DFT results

Task: estimate the PET-OMat-S (machine-learned potential) result for Mg3Y3PtSi2 [#189].
Answer: C44 63.05 GPa, νH 0.223, aggregate compressional wave velocity VP 5.382 km/s, speed of sound (shear waves, polycrystal) 3.213 km/s and elastic Debye temperature θD 381.3 K

Q: What does LDA give for the (11-20) SrPdNiZn surface [#160] (6.4 Å thick film)?
A: The DOS near EF (about ±0.2 eV) is 0.656 states/eV per atom.

Q: What does PBEsol give for a neutral Al vacancy (site 3 of 5) in Ag3Al5 [P1] (32-atom cell) (remark: doubtful)?
A: The DOS near EF (about ±0.4 eV) is 0.342 states/eV per atom.

Q: What does HSE06 give for iridium on the silicon site in hexagonal yttrium disilicide (x_Ir = 3.12%)?
A: The DOS near EF (about ±0.4 eV) is 0.403 states/eV per atom.

Q: What does optB88-vdW give for Ta5Mo4Pt [#123]?
A: The DOS near EF (about ±0.2 eV) is 0.761 states/eV per atom.

Task: estimate the PET-OMat-S (machine-learned potential) result for CaPb4Te4Se [#87].
Answer: elastic Debye temperature θD 171.4 K

Task: estimate the HSE06 result for the (100) La5Ir2Zn5 surface [#12] (11.5 Å thick film).
Answer: work function 2.59 eV

Q: What does PBEsol give for Nb2WTiC4 [#160]?
A: The compression modulus is 323 GPa.

Task: estimate the LC-ωPBE result for Zn4STe2Se [Pm].
Answer: median of the optical transition energies 10.73 eV

Q: What does MS-PBEl give for zirconium on the tantalum site in Ta2W2MoN5 [#187] (1 out of 8) (remark: doubtful: the cells may differ in a second way, such as a distortion that only some of them made, so their differences needn't come from the stated change)?
A: The DOS near EF (about ±0.4 eV) is 0.286 states/eV per atom.

Q: What does HSE06 give for the (100) ordered Cd0.8Hg0.2O surface [#12] (9.6 Å thick film) (remark: doubtful)?
A: The calculated energy band gap is 0.40 eV.

Task: estimate the r2SCAN result for the neutral copper vacancy in Ca4IrCu [#15] (24-site supercell, all Δμ = 0 relative to the elemental phases).
Answer: ΔEf 0.14 eV

Q: What does AM05 give for Rb2MgFeH6 [#164]?
A: The C44 is 6.52 GPa, the νH is 0.239, the aggregate compressional wave velocity VP is 3.778 km/s, the speed of sound (shear waves, polycrystal) is 2.212 km/s and the elastic Debye temperature θD is 294.9 K.

Task: estimate the r2SCAN result for Rb2PdO2 [#36].
Answer: volume 18.4 A^3/atom

Task: estimate the r2SCAN result for the (010) Ti5Nb surface [#38] (4.9 Å thick film).
Answer: average nearest-neighbor distance 2.678 Å, height difference between the highest and lowest nuclei in the film 3.071 Å and minimum interatomic distance 2.613 Å

Task: estimate the rigid-ion Morse (force field) result for the (100) Ruddlesden-Popper dibarium stannate surface [#139] (6.2 Å thick film).
Answer: specific surface energy 1.16 J/m²